First-principles data

Calculations on the etch step F2(g) → F (on a further Ge) + F (on its neighbour Ge and a further Ge), with the surface's Ge-Ge parted (the first reaction of F2 near the Si-Ge back bond of (*Ge)2SiF2; once the site has reacted with 1 F2) on F-terminated Si$_{0.5}$Ge$_{0.5}$(100)-(2×1) surface with one F per dimer atom (near the site: one Ge atom starts bonded to Si at 2.37, Ge at 2.43, Ge at 2.44, Ge at 2.44 Å, 1.22 nm² cell) with rev-vdW-DF2//r2SCAN+rVV10 (remark: r2SCAN+rVV10 missed its lab check on barriers; another bond may react more easily; one random arrangement of the alloy) yield an E(TS) − E(adsorbed state) of 0.04 eV, an E$_{TS}$ relative to the separated reactants of -0.10 eV, an activation barrier in the reverse direction of 4.37 eV and an effective activation energy E$_a$,eff (largest uphill climb from any state to a later one) of 0.04 eV.

Calculations on the reaction SiH2Cl* → SiH2* + Cl* (decomposition of an adsorbed fragment; the group's Cl moves to a surface Si atom that is three or more bonds from its site, and its Si atom bonds to a surface Si atom that is two bonds from its site) at the two atoms of one dimer (Si-SiH2Cl and Si-Cl) on otherwise clean Si(001) surface in its 2×1 reconstruction under −1.5% in-plane strain (2.29 nm² surface cell) with RPBE//r2SCAN+rVV10 (remark: r2SCAN+rVV10 missed its lab check on barriers; a state with two lone dangling bonds may have a lower, spin-polarized form; the reference surface relaxed to a lower form) yield an activation barrier of 0.65 eV and a ΔE‡_rev of 0.85 eV.

Calculations on the reaction O-SiHMe2* + H2O → O-SiMe2(OH)* + H2 (co-reactant's ligand exchange; following O-H* + SiH2Me2 → O-SiHMe2* + H2; the grafted Si is bonded to one O of the surface) on hydroxylated α-cristobalite SiO$_2$(101) (single silanols, 4.9 OH/nm²) (1.63 nm² supercell) with HSE06-D3(BJ)//r2SCAN+rVV10 (remark: r2SCAN+rVV10 missed its lab check on barriers) yield an E$_{act}$ (adsorbed reactants → TS) of 1.52 eV, an energy of the transition state with respect to the infinitely separated reactants of 0.87 eV and a reverse barrier height measured from the adsorbed product state of 2.24 eV.

Calculations on the etch step (*N)2(*NH)TiF + HF(g) → (*N)2TiF2···*NH2 (HF adding across the Ti-N back bond (to *NH); Ti in place of the reacting Si atom) on (0001) surface of β-Si$_3$N$_4$ terminated by NH$_2$ (6.0 nm⁻²) and NH (6.0 nm⁻²) (1.50 nm² surface cell) with RPBE//r2SCAN+rVV10 (remark: r2SCAN+rVV10 missed its lab check on barriers) yield an E$_{act}$ (adsorbed reactants → TS) of 0.81 eV, an E$_{TS}$ (relative to separated reactants) of 0.40 eV and a backward activation energy E$_a$,b of 0.74 eV.

With r2SCAN+rVV10, we obtain for the etch step (*Ge)2GeF2 + Cl(g) → (*Ge)GeClF2 + *Ge• (Cl• breaking the Ge-Ge back bond; once the site has reacted with 1 F2) on Ge(111) whose top-layer Ge atoms each carry one F (1.25 nm² surface cell) (remark: this method missed its lab check on barriers; an adsorbed atom starts beneath the surface; no saddle was found; semilocal DFT tends to lower or remove radicals' barriers; the path was followed in a higher electronic state) an energy barrier from the start of the reaction path of 0.00 eV.

Calculations on the etch step *Al + *OH + HI(g) → *Al-I + H2O(g) (HI turning OH into H2O) on Al$_2$O$_3$(0001) (α phase) with a hydroxylated surface of 5.1 terminal and 5.1 bridging OH per square nanometre (1.37 nm² surface cell) with r2SCAN+rVV10 (remark: not checked against measurements; a higher saddle may lie on the way; the saddle covers only a later part of the step; the saddle may be that of another motion) yield an activation energy E$_a$ referenced to the path's starting point of 0.02 eV, an E$_{TS}$ (relative to separated reactants) of -0.84 eV and an overall activation energy (maximum energy rise from any state to any later state, desorption included) of 0.84 eV.

Calculations on the reaction O-H* + O-TiCl3* → (O)2TiCl2* + HCl (later ligand exchange; following O-H* + TiCl4 → O-TiCl3* + HCl; the grafted Ti is bonded to two O and one OH of the surface) on hydroxylated monoclinic HfO2(001), with 7.6 bridging OH per nm² (1.06 nm² cell) with HSE06-D3(BJ)//r2SCAN+rVV10 (remark: r2SCAN+rVV10 missed its lab check on barriers; no saddle was found) yield an activation energy of 2.15 eV.

Calculations on the reaction InCH3(g) + H* → InH(CH3)* (insertion in a surface bond) at a surface N atom on H-covered AlN(000$\bar{1}$) (H on three of every four top atoms, 1.00 nm² cell) with HSE06-D3(BJ)//r2SCAN+rVV10 (remark: not checked against measurements) yield an E$_{act}$ (adsorbed reactants → TS) of 1.63 eV, an energy of the transition state with respect to the infinitely separated reactants of 0.29 eV and a barrier ΔE‡ to the back reaction of 1.35 eV.

With RPBE//r2SCAN+rVV10, we obtain for the ligand transfer F* + SnCl4 → Cl* + SnFCl3, which hands Cl to a top Al atom (originally bonded to 6 F) on α-AlF3(01-12) at its sixfold site (1.92 nm² cell) (remark: r2SCAN+rVV10 missed its lab check on barriers; a higher saddle may lie on the way; a lower path may exist; the saddle may be that of another motion) an E(TS) − E(adsorbed state) of 0.84 eV, an E$_{TS}$ relative to the separated reactants of 1.02 eV, an activation energy of the reverse reaction, measured from the adsorbed products of 0.97 eV and an overall energy barrier, desorption included (largest energy rise from any state to any later state) of 1.02 eV.

Calculations on the reaction H2(g) → H* + H* (dissociative adsorption; H goes to the N rest atom and H to the In adatom) at an adatom and the nearest rest atom (bare In and bare N) on clean InN(000$\bar{1}$)-(2×2) with In adatoms (1.30 nm² surface cell) with rev-vdW-DF2//r2SCAN+rVV10 (remark: r2SCAN+rVV10 missed its lab check on barriers) yield a barrier height referenced to the adsorbed state of 0.27 eV, a TS energy vs. separated reactants of 0.18 eV and a ΔE‡_rev of 2.57 eV.

Calculations on the reaction Si-O + NH3 → Si-NH2 + H-O of one molecule with one Si-O bond in Hf$_2$Si$_2$O$_5$N$_2$ with an amorphous structure (single Si–O bond (1.61 Å) selected for a low-lying transition state, with the Si under attack coordinated by 3 O + 1 N and the leaving O coordinated by 1 Si + 1 Hf, angle to the bond 166°) with r2SCAN on r2SCAN+rVV10 geometries (remark: barely checked against measurements; a learned potential made the glass; other bonds change too; probably about 0.2 eV too low, to judge by coupled cluster on molecules; the search is unsure in glasses with a metal; the highest of 2 saddles; includes the molecule's move from another atom, where it may react more easily; the attacked bond doesn't fully break; a higher saddle may lie on the way) yield an E$_{TS}$ − E(lowest state of the molecule beside the bond) of 1.25 eV.

Calculations on the ligand transfer F* + SnCl4 → Cl* + SnFCl3, which hands Cl to a top Zr atom (originally bonded to 6 F) on β-ZrF4(-111) (1.80 nm² cell) with HSE06-D3(BJ)//r2SCAN+rVV10 (remark: r2SCAN+rVV10 missed its lab check on barriers; a lower path may exist; the saddle may be that of another motion) yield an E(TS) − E(adsorbed state) of 0.75 eV, an E$_{TS}$ relative to the separated reactants of 0.11 eV, an activation energy of the reverse reaction, measured from the adsorbed products of 0.28 eV and an overall energy barrier, desorption included (largest energy rise from any state to any later state) of 1.27 eV.

Calculations on the reaction Si-N + CH3OH → Si-OCH3 + H-N of one molecule with one Si-N bond in amorphous Si2N2O (at one 1.75 Å bond picked as typical, with the attacked Si bonded to 1 O and 3 N, and the leaving N to 3 Si at angles of 87° and 134° to the bond) with rev-vdW-DF2 on r2SCAN+rVV10 geometries (remark: barely checked against measurements; a learned potential made the glass; other bonds change too; probably about 0.2 eV too low, to judge by coupled cluster on molecules; includes the molecule's move from another atom, where it may react more easily; the attacked bond doesn't fully break) yield an E$_{TS}$ − E(lowest state of the molecule beside the bond) of 3.28 eV.

Calculations on the reaction SiH3(NiPr2) → SiH3* + NiPr2* (dissociative adsorption) on W(110), with half a layer of O in threefold hollows (2×1) (1.13 nm² cell) with rev-vdW-DF2//r2SCAN+rVV10 (remark: r2SCAN+rVV10 missed its lab check on barriers; a barrierless path may exist) yield a barrier height referenced to the adsorbed state of 1.60 eV, a TS energy vs. separated reactants of 0.62 eV, a ΔE‡_rev of 0.72 eV and a maximum uphill energy along the reaction pathway, from any state to any later one of 1.60 eV.

Calculations on the etch step (*Si)CH3 + H(g) → *Si• + CH4(g) (H• breaking the last C-Si back bond, from the C side; once the site has reacted with 2 H2) on (000$\bar{1}$) face of 4H-SiC with one hydrogen atom bonded to every surface carbon atom (0.98 nm² surface cell) with rev-vdW-DF2//r2SCAN+rVV10 (remark: r2SCAN+rVV10 missed its lab check on barriers; a lower path may exist; on the hexagonally stacked one of this polytype's two terraces; semilocal DFT tends to lower or remove radicals' barriers) yield an E$_{act}$ (adsorbed reactants → TS) of 0.15 eV, an E$_{TS}$ (relative to separated reactants) of 0.05 eV and an overall activation energy (maximum energy rise from any state to any later state, desorption included) of 0.15 eV.

Calculations on the reaction Si-O + NH3 → Si-NH2 + H-O of one molecule with one Si-O bond in La$_2$Si$_2$O$_7$ with an amorphous structure (for one 1.62 Å Si–O bond chosen for a low-energy transition state, attacked Si bonded to 4 O, leaving O bonded to 1 Si and 2 La at 85° and 125° to that bond) with r2SCAN on r2SCAN+rVV10 geometries (remark: barely checked against measurements; a learned potential made the glass; other bonds change too; probably about 0.2 eV too low, to judge by coupled cluster on molecules; the search is unsure in glasses with a metal; the highest of 3 saddles; includes the molecule's move from another atom, where it may react more easily; a higher saddle may lie on the way) yield an E$_{TS}$ − E(lowest state of the molecule beside the bond) of 1.56 eV.